Q: What does MACE-MPA-0 (machine-learned potential) give for Au4 Ba2 Ga1 Ge3 (P-4m2, No. 115)?
A: The incompressibility is 66 GPa.

Q: What does MACE-MPA-0 (machine-learned potential) give for Ba1 Bi2 Zn2 (I4/mmm, No. 139)?
A: The incompressibility is 38 GPa.

Q: What does r2SCAN give for Nb3TaTi4 (P4/mmm)?
A: The incompressibility is 142 GPa.

Q: What does Stillinger-Weber (force field) give for Cd3Hg2Se3TeS (Cm)?
A: The incompressibility is 52 GPa.

Q: What does r2SCAN+D3(BJ) give for TaS2 (R3m) (at 6 GPa)?
A: The incompressibility is 95 GPa.

Q: What does r2SCAN give for Nb4 Ni3 (P6/mmm, No. 191) (lattice parameters set to Nb4Au3 values)?
A: The incompressibility is 75 GPa.

Q: What does MACE-MPA-0 (machine-learned potential) give for Ir3Pt4Cu (P4/mmm) (on the lattice of Co3Pt4Cu)?
A: The incompressibility is 446 GPa.

Q: What does PET-MAD-S 1.6 (machine-learned potential) give for Au1 Sb1 Te2 (Amm2, No. 38)?
A: The incompressibility is 60 GPa.

Q: What does EAM (force field) give for Au8 Fe3 (C2/m, No. 12) (lattice parameters set to Fe3Pd8 values)?
A: The incompressibility is 253 GPa.

Task: estimate the LDA result for wurtzite MgS.
Answer: incompressibility 59 GPa
In experiments on MgS (Fm-3m), the bulk modulus is 78.9 GPa.

Task: estimate the PET-OMAD-S (machine-learned potential) result for F6 Li2 Nb1 (P-31m, No. 162).
Answer: incompressibility 59 GPa

Q: What does MACE-MPA-0 (machine-learned potential) give for Re3HfS4Te4 (R3m)?
A: The incompressibility is 60 GPa.